Simulation summary

CuPt-ordered InGaAs2 (R3m), (11-20) surface, 6.3 Å film | PBE+D3 (remark: doubtful: it includes the strain energy of another functional's geometry) | surface energy: 0.67 J/m²
HoN (Fm-3m) | LDA | mean Fermi velocity: 0.261 10⁵ m/s | largest spin moment on one atom: 3.862 μB [experimental value: ordered moment 8.9 μB (rock salt, for Ho)]
CoCu (P-6m2), (11-20) surface, 3.7 Å film | PW91 | density of states within about 0.2 eV of the Fermi level: 1.115 states/eV per atom | largest spin moment on one atom: 1.988 μB
ordered Hf$_{0.75}$Ti$_{0.25}$C (C2/m, #12), neutral hafnium vacancy defect (Vac$_{Hf}$) (site 1 of 2), 32-site supercell, all Δμ = 0 relative to the elemental phases | r2SCAN (remark: doubtful: it includes the strain energy of another functional's geometry) | formation energy: 9.62 eV
ordered Ga$_{0.5}$Al$_{0.5}$N (P3m1, #156), manganese atom occupying an aluminum lattice site (Mn$_{Al}$) (site 2 of 2), biaxial ε$_{∥}$ = +2% on (0001), 12.5% Mn | PBE | net spin moment of the cell: 4 μB | largest spin moment on one atom: 3.033 μB
ordered Si$_{0.5}$Ge$_{0.5}$ (Pmma, #51), neutral fluorine in an interstitial position (F$_{i}$), +3% biaxial strain in the (010) plane (cubic {110}), 32-atom supercell | PBEsol | largest shift of a host atom: 0.604 Å
Sb$_{2}$SnTe$_{4}$ (R$\bar{3}$m, #166), isolated sheet, number of layers: 1 | rev-vdW-DF2 (remark: doubtful) | cleavage energy: 0.37 J/m²
CHfNZr (R3m, #160), neutral zirconium vacancy defect (Vac$_{Zr}$), 28-atom simulation cell | r2SCAN | mean outward shift of the defect site's first shell of neighbours: 0.116 Å | largest shift of a host atom: 0.135 Å
galena (PbS) (Fm-3m), (110) surface, 12.5 Å film | PBE | electron affinity: 3.33 eV [experimental value: PbS (Fm-3m): electron affinity 4.6 eV (300 K)]
InAsSb2Se2Te4 (Imm2) | PET-OMAD-S (machine-learned potential) | volume: 27.4 Å³ per atom
NiSi, slab cut parallel to the (001) plane, roughly 8 Å in thickness, outermost Ni sites occupied by Pt | PBEsol | mean distance to the nearest neighbour: 2.287 Å | height between the outermost atoms: 7.561 Å | distance from a replaced site to the nearest atom of the rest of the film: 2.386 Å
karrooite (MgO$_{5}$Ti$_{2}$), (001) face, t$_{film}$ = 5.0 Å | SevenNet-0 (machine-learned potential) | surface energy: 1.06 J/m²